At the ωB97M-V/C-PCM//B3LYP-D4 level, the aqueous scission of the scandium–nitrogen bond in Sc(OH)F(H2O)-NHSc(OH)2(H2O) (a molecular model for ScN) by HF in the presence of H3O⁺ (3 additional explicit water molecules, 1 M preassociated etchant, incoming ligand binds to the metal first) (remark: this method missed its lab check; includes the metal's uptake of water; the metal may hold too few waters; forms with a further bridge, which can be much lower, were left out) shows a Gibbs energy of the reactant complex relative to the separated reactants (25 °C) of -207.4 kJ/mol, a Gibbs energy of the first transition state relative to the separated reactants (Sc-F forms, 25 °C) of -169.0 kJ/mol, a Gibbs energy of the intermediate relative to the separated reactants (with the bond whole and a new group other than water on the metal, 25 °C) of -243.4 kJ/mol, a Gibbs energy of the second transition state relative to the separated reactants (Sc-N breaks and H transfer, 25 °C) of -177.5 kJ/mol and a Gibbs energy of the product complex relative to the separated reactants (25 °C) of -296.2 kJ/mol.

At the r2SCAN-D4/SMD//B3LYP-D4 level, the attack of aqueous HF2⁻ that breaks the Si–Si bond of the Si cluster model Si(OH)3-Si(OH)3 (explicit solvation by 3 further H2O, 1 mol dm⁻³ etchant, by an associative mechanism) (remark: this method missed its lab check) shows a Gibbs energy of the reactant complex relative to the separated reactants (25 °C) of -11.3 kJ/mol, a Gibbs energy of the first transition state relative to the separated reactants (Si-F forms, 25 °C) of 19.8 kJ/mol, a Gibbs energy of the first intermediate relative to the separated reactants (adduct, 25 °C) of 5.8 kJ/mol, a Gibbs energy of the second transition state relative to the separated reactants (Si-Si breaks, 25 °C) of 66.7 kJ/mol, a Gibbs energy of the second intermediate relative to the separated reactants (with the bond broken and a new group on the center, 25 °C) of 29.3 kJ/mol and a Gibbs energy of the third transition state relative to the separated reactants (H transfer, 25 °C) of 25.4 kJ/mol.

At the PBE0-D3(BJ)/SMD//B3LYP-D4 level, the aqueous oxidation of the Ge-Si bond of Ge(OH)-Si at a corner of a ten-atom cage cut from silicon and capped with H, as on a (111) face, with Si elsewhere (a cluster model of SiGe) by peracetic acid (stepwise oxidation mechanism, 3 additional explicit waters, etchant concentration 1 mol/L) (remark: this method missed its lab check) shows a Gibbs energy of the reactant complex relative to the separated reactants (25 °C) of 9.8 kJ/mol, a Gibbs energy of the first transition state relative to the separated reactants (Si-O forms, 25 °C) of 74.7 kJ/mol, a Gibbs energy of the intermediate relative to the separated reactants (with the bond whole, 25 °C) of 51.7 kJ/mol, a Gibbs energy of the second transition state relative to the separated reactants (Ge-O forms, Ge-Si breaks and O-O breaks, 25 °C) of 62.9 kJ/mol and a Gibbs energy of the product complex relative to the separated reactants (25 °C) of -393.2 kJ/mol.

At the LC-ωPBE-D3(BJ)/SMD//B3LYP-D4 level, the aqueous oxidation of the Si-Ge bond of Si(OH)2-Ge on an edge of a ten-atom cage cut from silicon and capped with H, as on a (100) face, with Si elsewhere (a cluster model of SiGe) by H2O2 (stepwise oxidation mechanism, 3 additional explicit waters, etchant concentration 1 mol/L) (remark: this method missed its lab check) shows a Gibbs energy of the reactant complex relative to the separated reactants (25 °C) of 15.2 kJ/mol, a Gibbs energy of the first intermediate relative to the separated reactants (adduct, 25 °C) of 70.3 kJ/mol, a Gibbs energy of the second transition state relative to the separated reactants (2 H transfers, 25 °C) of 74.9 kJ/mol, a Gibbs energy of the second intermediate relative to the separated reactants (adduct, 25 °C) of 51.4 kJ/mol, a Gibbs energy of the third transition state relative to the separated reactants (Ge-O forms, Si-Ge breaks, O-O breaks and 3 H transfers, 25 °C) of 102.1 kJ/mol and a Gibbs energy of the product complex relative to the separated reactants (25 °C) of -425.9 kJ/mol.

At the ωB97M-V/SMD//B3LYP-D4 level, the aqueous cleavage of the Ga-Sb bond of GaCl2(H2O)-SbH2 (a cluster model of GaSb) by OH⁻ (3 further explicit waters, etchant at 1 mol/L, hydrolysis) (remark: this method missed its lab check; includes the metal's uptake of water; the metal may hold too few waters) shows a Gibbs energy of the reactant complex relative to the separated reactants (25 °C) of -62.1 kJ/mol, a Gibbs energy of the first transition state relative to the separated reactants (Ga-O forms and Ga-Sb breaks, 25 °C) of 36.9 kJ/mol, a Gibbs energy of the intermediate relative to the separated reactants (with the bond broken and no new group other than water on the metal, 25 °C) of 19.0 kJ/mol, a Gibbs energy of the second transition state relative to the separated reactants (H transfer, 25 °C) of 27.2 kJ/mol and a Gibbs energy of the product complex relative to the separated reactants (25 °C) of -50.4 kJ/mol.

At the PBE0-D3(BJ)/SMD//B3LYP-D4 level, the aqueous cleavage of the Si-O bond of Si(OH)F2-OSiH3 (a cluster model of SiO2) by H3PO4 (6 further explicit waters, etchant at 1 mol/L, associative path) (remark: this method missed its lab check) shows a Gibbs energy of the reactant complex relative to the separated reactants (25 °C) of 12.5 kJ/mol, a Gibbs energy of the first transition state relative to the separated reactants (Si-O forms, 25 °C) of 33.9 kJ/mol, a Gibbs energy of the first intermediate relative to the separated reactants (adduct, 25 °C) of 24.6 kJ/mol, a Gibbs energy of the second intermediate relative to the separated reactants (adduct, 25 °C) of 52.0 kJ/mol and a Gibbs energy of the product complex relative to the separated reactants (25 °C) of 26.7 kJ/mol.

According to ωB97M-V/SMD//B3LYP-D4, the reaction SiF3-SiH2BH3⁻ + HF2⁻ in water that cleaves the Si-Si bond (cluster model of B-doped silicon) (3 further explicit waters, etchant at 1 mol/L) (remark: this method missed its lab check; continuum solvation is poor at so high a charge) has a Gibbs energy of the reactant complex relative to the separated reactants (25 °C) of 33.3 kJ/mol and a Gibbs energy of the product complex relative to the separated reactants (25 °C) of -132.5 kJ/mol.

At the LC-ωPBE-D3(BJ)/SMD//B3LYP-D4 level, the aqueous oxidation of the Si-Si bond of SiF3-SiH2CH3 (a cluster model of carbon-doped silicon) by HO2⁻ (stepwise oxidation mechanism, 3 additional explicit waters, etchant concentration 1 mol/L) (remark: this method missed its lab check) shows a Gibbs energy of the reactant complex relative to the separated reactants (25 °C) of 18.0 kJ/mol, a Gibbs energy of the intermediate relative to the separated reactants (adduct, 25 °C) of -40.6 kJ/mol, a Gibbs energy of the second transition state relative to the separated reactants (Si-O forms, Si-Si breaks and O-O breaks, 25 °C) of 10.7 kJ/mol and a Gibbs energy of the product complex relative to the separated reactants (25 °C) of -603.1 kJ/mol.

According to ωB97M-V/SMD//B3LYP-D4, Ge–Se bond cleavage in GeH2(OH)-SeGeH3 (a cluster model of GeSe) by HCl in aqueous solution (3 additional explicit water molecules, 1 M preassociated etchant, associative pathway) (remark: this method missed its lab check) has a Gibbs energy of the reactant complex relative to the separated reactants (25 °C) of 12.8 kJ/mol, a Gibbs energy of the intermediate relative to the separated reactants (adduct, 25 °C) of 37.9 kJ/mol, a Gibbs energy of the second transition state relative to the separated reactants (Ge-Se breaks, 25 °C) of 57.3 kJ/mol and a Gibbs energy of the product complex relative to the separated reactants (25 °C) of 25.5 kJ/mol.

At the PBE0-D3(BJ)/SMD//B3LYP-D4 level, the aqueous cleavage of the Si-C bond of SiF3-CH2NH2 (a cluster model of a low-k film, as made or after a plasma) by OH⁻ (3 further explicit waters, etchant at 1 mol/L, associative path) (remark: this method missed its lab check) shows a Gibbs energy of the reactant complex relative to the separated reactants (25 °C) of 30.7 kJ/mol, a Gibbs energy of the first transition state relative to the separated reactants (Si-O forms and H transfer, 25 °C) of 42.4 kJ/mol, a Gibbs energy of the first intermediate relative to the separated reactants (adduct, 25 °C) of -59.7 kJ/mol, a Gibbs energy of the second transition state relative to the separated reactants (Si-O forms and H transfer, 25 °C) of -12.0 kJ/mol, a Gibbs energy of the second intermediate relative to the separated reactants (adduct, 25 °C) of -41.4 kJ/mol and a Gibbs energy of the third transition state relative to the separated reactants (Si-C breaks and H transfer, 25 °C) of 56.3 kJ/mol.

According to LC-ωPBE-D3(BJ)/SMD//B3LYP-D4, the oxidation reaction of GeH(OH)2-SiH3 (cluster representation of SiGe) at its Ge–Si bond with the aqueous H2O2/F⁻ system (3 extra waters included explicitly, relative to the preassociated etchant at 1 M, multistep oxidation path) (remark: this method missed its lab check) has a Gibbs energy of the reactant complex relative to the separated reactants (25 °C) of 14.6 kJ/mol, a Gibbs energy of the first transition state relative to the separated reactants (Si-F forms, 25 °C) of 65.8 kJ/mol, a Gibbs energy of the first intermediate relative to the separated reactants (with the bond whole, 25 °C) of 30.0 kJ/mol, a Gibbs energy of the second intermediate relative to the separated reactants (with the bond broken and nothing in its place, 25 °C) of 50.9 kJ/mol, a Gibbs energy of the third intermediate relative to the separated reactants (with the bond broken and nothing in its place, 25 °C) of 30.9 kJ/mol and a Gibbs energy of the fourth intermediate relative to the separated reactants (with the bond broken and nothing in its place, 25 °C) of 65.1 kJ/mol.

At the LC-ωPBE-D3(BJ)/SMD//B3LYP-D4 level, the hydrolysis of the Si-Si bond in Si(OH)3-Si(SiH3)3 (a cluster model of silicon) in aqueous solution (in neat water with 3 additional explicit waters, associative route) (remark: this method missed its lab check) shows a Gibbs energy of the reactant complex relative to the separated reactants (25 °C) of 9.4 kJ/mol, a Gibbs energy of the first intermediate relative to the separated reactants (adduct, 25 °C) of 60.2 kJ/mol, a Gibbs energy of the second transition state relative to the separated reactants (Si-Si breaks and H transfer, 25 °C) of 83.2 kJ/mol, a Gibbs energy of the second intermediate relative to the separated reactants (with the bond broken and a new group on the center, 25 °C) of 56.4 kJ/mol, a Gibbs energy of the third transition state relative to the separated reactants (2 H transfers, 25 °C) of 57.4 kJ/mol and a Gibbs energy of the product complex relative to the separated reactants (25 °C) of -67.8 kJ/mol.

At the LC-ωPBE-D3(BJ)/SMD//B3LYP-D4 level, the aqueous cleavage of the Si-Si bond of Si(OH)3-SiH2PH2 (a cluster model of phosphorus-doped silicon) by water (3 further explicit waters, in pure water, associative path) (remark: this method missed its lab check) shows a Gibbs energy of the reactant complex relative to the separated reactants (25 °C) of 12.7 kJ/mol, a Gibbs energy of the first intermediate relative to the separated reactants (adduct, 25 °C) of 55.8 kJ/mol, a Gibbs energy of the second transition state relative to the separated reactants (Si-Si breaks and H transfer, 25 °C) of 110.0 kJ/mol, a Gibbs energy of the second intermediate relative to the separated reactants (with the bond broken and a new group on the center, 25 °C) of 82.8 kJ/mol and a Gibbs energy of the product complex relative to the separated reactants (25 °C) of -84.9 kJ/mol.

According to ωB97M-V/SMD//B3LYP-D4, the aqueous cleavage of the Ti-O bond of Ti(OH)2F-OTi(OH)3 (a cluster model of TiO2) by F⁻ (3 further explicit waters, etchant at 1 mol/L, a path on which the metal first binds the new group) (remark: this method missed its lab check; includes the metal's uptake of water; the metal may hold too few waters; forms with a further bridge, which can be much lower, were left out) has a Gibbs energy of the reactant complex relative to the separated reactants (25 °C) of -3.3 kJ/mol, a Gibbs energy of the first transition state relative to the separated reactants (Ti-F forms, 25 °C) of 9.5 kJ/mol and a Gibbs energy of the second intermediate relative to the separated reactants (with the bond whole and a new group other than water on the metal, 25 °C) of -22.0 kJ/mol.

At the ωB97M-V/SMD//B3LYP-D4 level, the Si-C bond-breaking step in wet etching of low-k OSG (modeled by the Si(OH)3-CH3 cluster) by aqueous F⁻ (no extra explicit H2O, [etchant] = 1 M, associative mechanism) (remark: this method missed its lab check; with so few waters the separated reactants lie too high, so the etchant seems too reactive) shows a Gibbs energy of the reactant complex relative to the separated reactants (25 °C) of -32.8 kJ/mol, a Gibbs energy of the first transition state relative to the separated reactants (Si-F forms, 25 °C) of -7.3 kJ/mol, a Gibbs energy of the intermediate relative to the separated reactants (adduct, 25 °C) of -25.6 kJ/mol, a Gibbs energy of the second transition state relative to the separated reactants (Si-C breaks and H transfer, 25 °C) of 80.0 kJ/mol and a Gibbs energy of the product complex relative to the separated reactants (25 °C) of -116.8 kJ/mol.

At the LC-ωPBE-D3(BJ)/SMD//B3LYP-D4 level, the aqueous oxidation of the Si-Si bond of SiH(OSiH3)(SiH3)-SiH3 (a cluster model of silicon's native oxide) by H2O2 with HCl (3 further explicit waters, etchant at 1 mol/L, its parts already together, one-step oxidation) (remark: this method missed its lab check) shows a Gibbs energy of the reactant complex relative to the separated reactants (25 °C) of 30.3 kJ/mol, a Gibbs energy of the transition state relative to the separated reactants (2 Si-O bonds form, Si-Si breaks, O-O breaks and 2 H transfers, 25 °C) of 129.1 kJ/mol and a Gibbs energy of the product complex relative to the separated reactants (25 °C) of -491.9 kJ/mol.

At the ωB97M-V/SMD//B3LYP-D4 level, the aqueous cleavage of the Si-O bond of SiH(GeH3)2-OH (a cluster model of SiGe) by HF with H3O⁺ (3 further explicit waters, etchant at 1 mol/L, its parts already together, associative path) (remark: this method missed its lab check) shows a Gibbs energy of the reactant complex relative to the separated reactants (25 °C) of 17.5 kJ/mol, a Gibbs energy of the first transition state relative to the separated reactants (Si-F forms and 3 H transfers, 25 °C) of 43.8 kJ/mol, a Gibbs energy of the intermediate relative to the separated reactants (adduct, 25 °C) of 11.3 kJ/mol and a Gibbs energy of the product complex relative to the separated reactants (25 °C) of 0.2 kJ/mol.

At the r2SCAN-D4/SMD//B3LYP-D4 level, the oxidation of the Ga–P bond in the GaP cluster model Ga(OH)2(H2O)-PH2 by H2O2 in aqueous solution (1 additional explicit water molecule(s), etchant 1 mol/L, stepwise oxidation) (remark: this method missed its lab check; includes the metal's uptake of water; the metal may hold too few waters) shows a Gibbs energy of the reactant complex relative to the separated reactants (25 °C) of -7.7 kJ/mol, a Gibbs energy of the first transition state relative to the separated reactants (Ga-O forms, 25 °C) of 25.3 kJ/mol, a Gibbs energy of the first intermediate relative to the separated reactants (with the bond whole and a new group other than water on the metal, 25 °C) of 8.1 kJ/mol, a Gibbs energy of the second transition state relative to the separated reactants (3 H transfers, 25 °C) of 51.4 kJ/mol, a Gibbs energy of the second intermediate relative to the separated reactants (with the bond whole and a new group other than water on the metal, 25 °C) of 10.8 kJ/mol and a Gibbs energy of the third transition state relative to the separated reactants (P-O forms, Ga-P breaks, O-O breaks and H transfer, 25 °C) of 39.1 kJ/mol.

At the LC-ωPBE-D3(BJ)/SMD//B3LYP-D4 level, the reaction of the HF2⁻ anion with Zr(OH)3–OZr(OH)3 (model compound for ZrO2) that cleaves the Zr–O linkage in water (no further explicit solvent waters, etchant at 1 M, metal binds the new group first) (remark: this method missed its lab check; includes the metal's uptake of water; the metal may hold too few waters; with so few waters the separated reactants lie too high, so the etchant seems too reactive; forms with a further bridge, which can be much lower, were left out) shows a Gibbs energy of the reactant complex relative to the separated reactants (25 °C) of 7.6 kJ/mol, a Gibbs energy of the first transition state relative to the separated reactants (Zr-F forms and H transfer, 25 °C) of 11.9 kJ/mol, a Gibbs energy of the first intermediate relative to the separated reactants (with the bond whole and a new group other than water on the metal, 25 °C) of -44.2 kJ/mol, a Gibbs energy of the second transition state relative to the separated reactants (Zr-F forms, 25 °C) of -29.1 kJ/mol, a Gibbs energy of the second intermediate relative to the separated reactants (with the bond whole and a new group other than water on the metal, 25 °C) of -102.3 kJ/mol and a Gibbs energy of the third transition state relative to the separated reactants (H transfer, 25 °C) of -36.1 kJ/mol.

According to LC-ωPBE-D3(BJ)/SMD//B3LYP-D4, the splitting of Ge(OGeH3)2(OH)-OGeH3 (GeO2 model cluster) at the Ge–O bond by H2O2 (its O–O bond remaining unbroken) under aqueous conditions (explicit solvation by 3 further H2O, 1 mol dm⁻³ etchant, by an associative mechanism) (remark: this method missed its lab check) has a Gibbs energy of the reactant complex relative to the separated reactants (25 °C) of 19.5 kJ/mol, a Gibbs energy of the first intermediate relative to the separated reactants (adduct, 25 °C) of 72.7 kJ/mol, a Gibbs energy of the second intermediate relative to the separated reactants (adduct, 25 °C) of 48.1 kJ/mol, a Gibbs energy of the third transition state relative to the separated reactants (Ge-O breaks, 25 °C) of 54.7 kJ/mol and a Gibbs energy of the product complex relative to the separated reactants (25 °C) of 41.3 kJ/mol.

At the ωB97M-V/SMD//B3LYP-D4 level, Hf–N bond breaking by HF(aq) aided by H3O⁺(aq) at an oxidized hafnium nitride surface (cluster model: Hf(OH)3-NH2) (3 additional explicit water molecules, 1 M preassociated etchant, incoming ligand binds to the metal first) (remark: this method missed its lab check; includes the metal's uptake of water; the metal may hold too few waters) shows a Gibbs energy of the reactant complex relative to the separated reactants (25 °C) of -171.3 kJ/mol, a Gibbs energy of the first transition state relative to the separated reactants (Hf-F forms, 25 °C) of -132.3 kJ/mol, a Gibbs energy of the intermediate relative to the separated reactants (with the bond whole and a new group other than water on the metal, 25 °C) of -204.6 kJ/mol, a Gibbs energy of the second transition state relative to the separated reactants (Hf-N breaks, 25 °C) of -164.4 kJ/mol and a Gibbs energy of the product complex relative to the separated reactants (25 °C) of -215.9 kJ/mol.

According to LC-ωPBE-D3(BJ)/SMD//B3LYP-D4, Al–O bond cleavage in AlF2(H2O)-OAl(OH)2(H2O) (a cluster model of Al2O3) by HCl in aqueous solution (3 additional explicit water molecules, 1 M preassociated etchant, incoming ligand binds to the metal first) (remark: this method missed its lab check; includes the metal's uptake of water; the metal may hold too few waters; forms with a further bridge, which can be much lower, were left out) has a Gibbs energy of the reactant complex relative to the separated reactants (25 °C) of -51.6 kJ/mol, a Gibbs energy of the first transition state relative to the separated reactants (Al-Cl forms, 25 °C) of -25.2 kJ/mol, a Gibbs energy of the intermediate relative to the separated reactants (with the bond whole and a new group other than water on the metal, 25 °C) of -39.5 kJ/mol and a Gibbs energy of the product complex relative to the separated reactants (25 °C) of -29.1 kJ/mol.

According to ωB97M-V/C-PCM//B3LYP-D4, the aqueous oxidation of the Si-P bond of SiH2(OH)-PH2 (a cluster model of phosphorus-doped silicon) by H2O2 with HF (3 extra waters included explicitly, relative to the preassociated etchant at 1 M, multistep oxidation path) (remark: this method missed its lab check) has a Gibbs energy of the reactant complex relative to the separated reactants (25 °C) of 21.3 kJ/mol, a Gibbs energy of the first transition state relative to the separated reactants (Si-O forms and 2 H transfers, 25 °C) of 48.2 kJ/mol, a Gibbs energy of the intermediate relative to the separated reactants (adduct, 25 °C) of 43.9 kJ/mol, a Gibbs energy of the second transition state relative to the separated reactants (P-O forms, Si-P breaks, O-O breaks and 3 H transfers, 25 °C) of 93.6 kJ/mol and a Gibbs energy of the product complex relative to the separated reactants (25 °C) of -422.0 kJ/mol.

According to LC-ωPBE-D3(BJ)/SMD//B3LYP-D4, the aqueous cleavage of the Si-H bond of Si(OSiH3)(SiH3)2-H (a cluster model of silicon's native oxide) by HF with H3O⁺ (3 further explicit waters, etchant at 1 mol/L, its parts already together, associative path) (remark: this method missed its lab check) has a Gibbs energy of the reactant complex relative to the separated reactants (25 °C) of 31.0 kJ/mol, a Gibbs energy of the first transition state relative to the separated reactants (Si-F forms and 2 H transfers, 25 °C) of 57.4 kJ/mol, a Gibbs energy of the first intermediate relative to the separated reactants (adduct, 25 °C) of 51.0 kJ/mol, a Gibbs energy of the second transition state relative to the separated reactants (H transfer, 25 °C) of 56.9 kJ/mol, a Gibbs energy of the second intermediate relative to the separated reactants (adduct, 25 °C) of 56.3 kJ/mol and a Gibbs energy of the third transition state relative to the separated reactants (Si-H breaks and H transfer, 25 °C) of 89.9 kJ/mol.

According to ωB97M-V/SMD//B3LYP-D4, the aqueous cleavage of the Si-O bond of Si(OH)-O at a corner of the cube Si8O12, whose other corners bear H (a cluster model of SiO2) by HF2⁻ (explicit solvation by 3 further H2O, 1 mol dm⁻³ etchant, by an associative mechanism) (remark: this method missed its lab check) has a Gibbs energy of the reactant complex relative to the separated reactants (25 °C) of 16.9 kJ/mol, a Gibbs energy of the first transition state relative to the separated reactants (Si-F forms, 25 °C) of 51.9 kJ/mol, a Gibbs energy of the intermediate relative to the separated reactants (adduct, 25 °C) of 35.0 kJ/mol and a Gibbs energy of the product complex relative to the separated reactants (25 °C) of 8.6 kJ/mol.

At the r2SCAN-D4/SMD//B3LYP-D4 level, the reaction of the HF2⁻ anion with Sn(OH)–OSnOH (model compound for SnO) that cleaves the Sn–O linkage in water (3 additional explicit H₂O, etchant at 1 mol L⁻¹, path starting with binding of the new group at the metal center) (remark: this method missed its lab check; includes the metal's uptake of water; the metal may hold too few waters; forms with a further bridge, which can be much lower, were left out) shows a Gibbs energy of the reactant complex relative to the separated reactants (25 °C) of -83.4 kJ/mol, a Gibbs energy of the first transition state relative to the separated reactants (Sn-F forms and H transfer, 25 °C) of -79.0 kJ/mol, a Gibbs energy of the first intermediate relative to the separated reactants (with the bond whole and a new group other than water on the metal, 25 °C) of -104.0 kJ/mol, a Gibbs energy of the second transition state relative to the separated reactants (Sn-F forms and Sn-O breaks, 25 °C) of -87.5 kJ/mol, a Gibbs energy of the second intermediate relative to the separated reactants (with the bond whole and a new group other than water on the metal, 25 °C) of -122.0 kJ/mol and a Gibbs energy of the product complex relative to the separated reactants (25 °C) of -107.3 kJ/mol.

According to LC-ωPBE-D3(BJ)/SMD//B3LYP-D4, Si–N bond rupture upon NH3 attack on the silicon nitride model compound Si(NHSiH3)3-NH2 in aqueous media (explicit solvation by 3 further H2O, 1 mol dm⁻³ etchant, by an associative mechanism) (remark: this method missed its lab check) has a Gibbs energy of the reactant complex relative to the separated reactants (25 °C) of 21.1 kJ/mol, a Gibbs energy of the first transition state relative to the separated reactants (Si-O forms and H transfer, 25 °C) of 65.9 kJ/mol, a Gibbs energy of the first intermediate relative to the separated reactants (adduct, 25 °C) of 65.8 kJ/mol, a Gibbs energy of the second transition state relative to the separated reactants (H transfer, 25 °C) of 68.4 kJ/mol, a Gibbs energy of the second intermediate relative to the separated reactants (adduct, 25 °C) of 12.2 kJ/mol and a Gibbs energy of the third transition state relative to the separated reactants (Si-N forms, 25 °C) of 67.4 kJ/mol.

According to LC-ωPBE-D3(BJ)/SMD//B3LYP-D4, the aqueous cleavage of the Sn-O bond of Sn(OH)3-OGa(OH)2(H2O) (a cluster model of an oxide of In, Ga, Zn or Sn, such as IGZO or ITO) by water (microsolvated by 3 additional waters, hydrolysis in pure water) (remark: this method missed its lab check; includes the metal's uptake of water; the metal may hold too few waters; forms with a further bridge, which can be much lower, were left out) has a Gibbs energy of the reactant complex relative to the separated reactants (25 °C) of -65.6 kJ/mol and a Gibbs energy of the product complex relative to the separated reactants (25 °C) of -53.1 kJ/mol.

At the PBE0-D3(BJ)/SMD//B3LYP-D4 level, the aqueous oxidation of the In-As bond of In(OH)2(H2O)-AsH2 (a cluster model of InAs) by H2O2 (4 further explicit waters, etchant at 1 mol/L, multistep oxidation) (remark: this method missed its lab check; includes the metal's uptake of water; the metal may hold too few waters) shows a Gibbs energy of the reactant complex relative to the separated reactants (25 °C) of -24.8 kJ/mol, a Gibbs energy of the first transition state relative to the separated reactants (As-O forms, O-O breaks and 2 H transfers, 25 °C) of 78.7 kJ/mol, a Gibbs energy of the first intermediate relative to the separated reactants (with the bond whole and no new group other than water on the metal after the oxidant has split, 25 °C) of -252.8 kJ/mol, a Gibbs energy of the second transition state relative to the separated reactants (2 H transfers, 25 °C) of -242.7 kJ/mol, a Gibbs energy of the second intermediate relative to the separated reactants (with the bond whole and no new group other than water on the metal after the oxidant has split, 25 °C) of -268.9 kJ/mol and a Gibbs energy of the product complex relative to the separated reactants (25 °C) of -268.7 kJ/mol.

At the ωB97M-V/SMD//B3LYP-D4 level, B-O bond breaking by aqueous H3PO4 etchant in a B(OH)2-OSi(OH)3 cluster model of BSG (borosilicate glass) (explicit solvation by 4 further H2O, 1 mol dm⁻³ etchant, by an associative mechanism) (remark: this method missed its lab check) shows a Gibbs energy of the reactant complex relative to the separated reactants (25 °C) of 14.8 kJ/mol, a Gibbs energy of the first transition state relative to the separated reactants (B-O forms, 25 °C) of 35.2 kJ/mol, a Gibbs energy of the first intermediate relative to the separated reactants (adduct, 25 °C) of 29.7 kJ/mol, a Gibbs energy of the second transition state relative to the separated reactants (H transfer, 25 °C) of 48.3 kJ/mol, a Gibbs energy of the second intermediate relative to the separated reactants (adduct, 25 °C) of 44.7 kJ/mol and a Gibbs energy of the third transition state relative to the separated reactants (B-O breaks, 25 °C) of 51.5 kJ/mol.

At the PBE0-D3(BJ)/SMD//B3LYP-D4 level, the aqueous oxidation of the Si-H bond of SiH(SiH3)2-H (a cluster model of silicon) by HO2⁻ (2 further explicit waters, etchant at 1 mol/L, multistep oxidation) (remark: this method missed its lab check) shows a Gibbs energy of the reactant complex relative to the separated reactants (25 °C) of 32.9 kJ/mol, a Gibbs energy of the first transition state relative to the separated reactants (Si-O forms, 25 °C) of 36.7 kJ/mol, a Gibbs energy of the intermediate relative to the separated reactants (adduct, 25 °C) of 30.2 kJ/mol, a Gibbs energy of the second transition state relative to the separated reactants (H-O forms, Si-H breaks, O-O breaks and H transfer, 25 °C) of 72.7 kJ/mol and a Gibbs energy of the product complex relative to the separated reactants (25 °C) of -406.6 kJ/mol.

At the ωB97M-V/C-PCM//B3LYP-D4 level, the aqueous cleavage of the Si-Si bond of SiF-Si at a corner of a ten-atom cage cut from silicon and capped with H, as on a (111) face (a cluster model of silicon) by HF with H3O⁺ (3 additional explicit water molecules, 1 M preassociated etchant, associative pathway) (remark: this method missed its lab check) shows a Gibbs energy of the reactant complex relative to the separated reactants (25 °C) of 38.0 kJ/mol, a Gibbs energy of the first transition state relative to the separated reactants (Si-F forms and H transfer, 25 °C) of 98.8 kJ/mol, a Gibbs energy of the intermediate relative to the separated reactants (adduct, 25 °C) of 96.5 kJ/mol, a Gibbs energy of the second transition state relative to the separated reactants (Si-Si breaks and H transfer, 25 °C) of 145.9 kJ/mol and a Gibbs energy of the product complex relative to the separated reactants (25 °C) of -59.0 kJ/mol.